According to rVV10, zinc molybdate [C2/c, No. 15] has a calculated lowest direct bandgap of 2.650 eV. Measurements on ZnMoO4 (wolframite, P2/c) find a band gap of 3.22 eV.
At the HSE06 hybrid DFT level, Cu₂Cs₃I [P4/mmm, No. 123] (keeping the Cs₃Au₂I lattice) shows a calculated VBM–CBM gap of 0.74 eV.
According to PET-OMat-S (machine-learned potential), Na2InBiCl6 [R3] has a G_VRH of 5.82 GPa, a VRH Young's modulus of 15.66 GPa, a c11 of 25.40 GPa, a c12 of 14.76 GPa, a c13 of 12.75 GPa and a c33 of 22.34 GPa.
According to r2SCAN meta-GGA, InZrMg [P4/nmm, No. 129] has a mean atomic volume of 22.6 Å3/atom.
At the DFT-LDA level, Al₂Rh₃Fe [P4/mmm, No. 123] ((001) in-plane biaxial strain of -2.4%) (remark: doubtful: differences from other cells or methods may come from unequal k-meshes, smearings or other settings) shows an E_MAE (easy axis > 0) of 0.014 meV/atom and a magnetocrystalline anisotropy energy density (positive for an easy axis) of 0.182 MJ/m³.
According to PET-OMat-S (machine-learned potential), Ru₄W₃Ta₂ [P3̄m1, No. 164] has a B0 of 240 GPa.
At the HSE06+BSE level, cubic double perovskite strontium aluminum tantalate (+2% [110] uniaxial strain, lateral dimensions fixed) shows a binding energy of the lowest Q = 0 exciton of 0.715 eV, a R(589 nm) of 13.87 % and an optical constant n at 589 nm of 2.187.
According to SevenNet-0 (machine-learned potential), RhHfP [Pnma, No. 62] (+3% biaxial strain in (001), no Poisson relaxation) has an E_strained − E_unstrained of 28.20 meV/atom and an average in-plane stress (tensile positive) of 9.126 GPa.
According to r²SCAN+D4, C₂H₁₂N₁₂O₄ [C2/c, No. 15] (at 2 GPa) has a CBM effective mass of 7.01 m_e.
According to HSE06+D3, tungsten disulfide [P6̄m2, No. 187] (at 4.5 GPa) has an a of 3.107 angstrom, a length of lattice vector c of 6.422 angstrom, a ρ_calc of 7.670 g/cc, a mean nearest-neighbour (NN) spacing of 2.378 angstrom, a minimum distance from W to its nearest neighbors of 2.378 angstrom and a longest W–X distance (X = first-shell neighbor) of 2.378 angstrom. Experimentally, WS2 (molybdenite, P63/mmc) at ambient pressure has a density of 7.7325 g/cm³ (299 K, X-ray diffraction).
According to r2SCAN meta-GGA, MgIn7 [Fm-3m] has a formation energy per atom of -0.03 eV atom⁻¹.
According to r2SCAN meta-GGA, InFe₄Ti₃ [P4/mmm, No. 123] has a ρ_calc of 7.572 g/cc, a mean nearest-neighbour (NN) spacing of 2.535 angstrom, an a of 2.966 angstrom, a length of lattice vector c of 12.01 angstrom and an avg. NN distance at the In site (14 neighbors) of 2.834 angstrom.
According to r2SCAN meta-GGA, GaAlRu₄La₄ [C2, No. 5] has a mean atomic volume of 22.2 Å3/atom.
According to DFT (PBEsol), Al₂BeP₂ [P6₃/mmc, No. 194] has a density of electronic states g(E) within roughly 0.2 eV on either side of the Fermi level of 0.097 states/eV per atom.
At the DFT-LDA level, Ga₂IrBa [P6₃/mmc, No. 194] shows a density of electronic states g(E) within roughly 0.2 eV on either side of the Fermi level of 0.770 states/eV per atom.
At the DFT (PBEsol) level, Cd7BeS6Se2 [P3m1] (-2% biaxial strain in the (11-20) plane) shows a CBM effective mass of 0.13 m_e.
At the mBJ level, YbCsO₂ [R3̄m, No. 166] (remark: 4f levels left out) shows a directionally averaged hole effective mass (harmonic mean) of 1.323 m_e.
According to HSE06 hybrid DFT, MnCaAsH [P4/nmm, No. 129] (at 10 GPa) has a density of electronic states g(E) within roughly 0.2 eV on either side of the Fermi level of 0.183 states/eV per atom, a spin polarization near EF of -30.90 % and a maximum local spin moment of 2.691 μB.
At the DD-r²SCANH level, Ca2BiNbO6 [C2/m] (-3% uniaxial strain along [010]) shows a calculated VBM–CBM gap of 3.34 eV.
At the PBEsol+D3(BJ) level, C30H15IN9 [P1] (at 4 GPa) shows a maximum local spin moment of 0.011 μB.
At the rigid-ion Morse (force field) level, Mg2ZnO3 [P-3m1] shows a mean atomic volume of 9.4 Å3/atom.
According to PET-MAD-S 1.6 (machine-learned potential), RhGeS [P21/c] has a formation energy per atom of -0.57 eV atom⁻¹.
At the r2SCAN meta-GGA level, chalcopyrite magnesium germanium arsenide (at 1 GPa) shows a CBM effective mass of 0.11 m_e.
According to TPSS, Ni₂NbMg [Fm3̄m, No. 225] has a density of electronic states g(E) within roughly 0.2 eV on either side of the Fermi level of 0.980 states/eV per atom and an average electron speed at the Fermi level of 2.775 10⁵ m/s.